DFT results

Q: What does DFT (PBE) give for TaWCo4 in F-43m (spins alternating (001) planes) (remark: doubtful)?
A: The density of states within about 0.2 eV of the Fermi energy is 1.715 states/eV per atom, the highest spin moment of any atom is 0.001 Bohr magnetons and the spin polarization around the Fermi energy is -18.80 %.

Q: What does WC give for CaPd2As2 in I4/mmm?
A: The density of states within about 0.2 eV of the Fermi energy is 0.380 states/eV per atom.

Q: What does DFT (PBE) give for In2B3As5 in Fmm2 (at 0.5 GPa)?
A: The density of states within about 0.2 eV of the Fermi energy is 0.373 states/eV per atom.

Q: What does DFT (PBE) give for La2MnTiO6 in Fm-3m?
A: The density of states within about 0.2 eV of the Fermi energy is 0.297 states/eV per atom, the spin polarization around the Fermi energy is -97.63 % and the highest spin moment of any atom is 1.326 Bohr magnetons.

Task: estimate the TPSS result for ordered Hf0.25Ti0.75Si in Pmmm.
Answer: density of states within about 0.2 eV of the Fermi energy 0.533 states/eV per atom

Q: What does revPBE give for MgScPtSi in P63mc (-4.5% uniaxial strain along [1-100])?
A: The density of states within about 0.2 eV of the Fermi energy is 0.413 states/eV per atom.

Q: What does MS2 give for PdMn in Pm-3m (pressure: 10 GPa)?
A: The density of states within about 0.2 eV of the Fermi energy is 0.471 states/eV per atom, the mean Fermi speed is 6.906 10⁵ m/s, the spin polarization around the Fermi energy is -38.27 % and the highest spin moment of any atom is 3.880 Bohr magnetons.
When PdMn (P4/mmm) at ambient pressure is measured, the ordered moment is 4.4 μB (for Mn, neutron diffraction).

Task: estimate the WC result for YNiAl in P-62m.
Answer: density of states within about 0.2 eV of the Fermi energy 0.755 states/eV per atom